[PET-MAD-S 1.6 (machine-learned potential)] MoWC (space group P2_12_12, orthorhombic): lowest Γ-point phonon frequency excluding acoustic modes (imaginary reported as negative) = 101.8 cm⁻¹
[MEAM (force field)] Pd2Co3 (space group C2/m, monoclinic): lowest Γ-point phonon frequency excluding acoustic modes (imaginary reported as negative) = 185.3 cm⁻¹
[PET-OMat-S+D3(BJ) (machine-learned potential)] BiSbI6 (space group R3, rhombohedral): lowest Γ-point phonon frequency excluding acoustic modes (imaginary reported as negative) = 35.01 cm⁻¹
[PET-OMat-S (machine-learned potential)] Hf4CN2 (space group I4/mmm, tetragonal): lowest Γ-point phonon frequency excluding acoustic modes (imaginary reported as negative) = 123.5 cm⁻¹
[PET-OMAD-S (machine-learned potential)] Ga8LaNa (space group C2/m, monoclinic): lowest Γ-point phonon frequency excluding acoustic modes (imaginary reported as negative) = 52.25 cm⁻¹
[SevenNet-0 (machine-learned potential)] Mg3Zn2O5 (space group C2/m): lowest Γ-point phonon frequency excluding acoustic modes (imaginary reported as negative) = 122.5 cm⁻¹
[PET-OMAD-S (machine-learned potential)] AlInNSb (space group P3m1, trigonal): lowest Γ-point phonon frequency excluding acoustic modes (imaginary reported as negative) = 54.49 cm⁻¹
[MACE-MPA-0 (machine-learned potential)] InAlO3 (space group R3c): lowest Γ-point phonon frequency excluding acoustic modes (imaginary reported as negative) = 139.5 cm⁻¹